Compound	Space group	Case	Functional	Remark	Result	observed
In2PAs	P3m1	substitutional Si impurity at the As site (site 3 of 3), with 8.33% silicon	DFT (LDA)	doubtful: the moment doesn't fit the electron count, so bands are partly filled on this k-mesh	M_tot per cell 0.650 Bohr magnetons; maximum site-projected spin moment 0.080 Bohr magnetons	-
Al2AsBi	P3m1	neutral As interstitial, 36-atom supercell, referenced to the pure elements	DFT-r2SCAN	doubtful: it includes the strain energy of another functional's geometry	E_f 1.39 eV	-
CoIr2 (0001)	P-3m1	19.1 Å thick layer	DFT-PBEsol	doubtful	net magnetization 0.54 Bohr magnetons per atom	-
tistarite (Ti2O3)	-	-	DFT-r2SCAN	-	DOS within ~0.4 eV of E_F 0.440 states/eV per atom	-
InGaPAs (0 1 0)	Cm	6.2 Å thick layer	DFT-r2SCAN	-	electron affinity (EA) 4.30 eV	-
CoCuSn2 (10-10)	P-3m1	10.3 Å thick layer	DFT-r2SCAN	-	DOS within ~0.2 eV of E_F 0.679 states/eV per atom	-
NiCoSi4	R-3m	substitutional Cu impurity at the Ni site, sublattice concentration 1/4	DFT (LDA)	doubtful: it includes the strain energy of another functional's geometry	substitution energy 1.90 eV	-
vacancy-ordered double perovskite Rb2SnCl6	-	substitutional Ga impurity at the Sn site, sublattice concentration 1/4	DFT-PBEsol	doubtful	M_tot per cell 0.500 Bohr magnetons; maximum site-projected spin moment 0.048 Bohr magnetons	-
HfZrTi2O8	P1	-	DFT-PBE	-	atomic volume 10.9 Å^3/atom	-
Ta3Pb3Se4S2	P321	-	PET-OMat-S (machine-learned potential)	-	ΔH_f -0.73 eV atom⁻¹	-
wolframite-type MnMoO4	P2/c	In substituting for Mn, 1 in 4	DFT-PBEsol	not the ground state	lattice constant a 4.720 Å; lattice parameter b 5.684 Å; lattice constant c 4.976 Å; average distance from the dopant site to its 6 nearest neighbors 2.147 Å; lattice volume change on a per-atom basis 2.332 %	-
MnCoPd2 (1 1 0)	Pmmm	6.7 Å thick layer	DFT-PBE	-	γ_surf 1.47 J/m²	-
HfSn2S6	C2/m	2D form, 2L	DFT-r2SCAN	-	IP 6.90 eV	-
Mg (11-20)	R-3m	9.6 Å thick layer	EAM (force field)	-	γ_surf 0.45 J/m²	Mg (P63/mmc): mean surface energy = 0.79 J/m²
Na2BrCl	P4/mmm	(110) surface, 5.8 Å film	PBE+D3	-	electron affinity (EA) 2.10 eV	-
GaAl3N4	Cm	neutral vacancy on the N sublattice (site 1 of 4), biaxially strained by -2.25% in (001) (hexagonal {10-11}), supercell of 32 atoms, referenced to the elemental phases	SevenNet-0 (machine-learned potential)	-	E_f 6.21 eV	-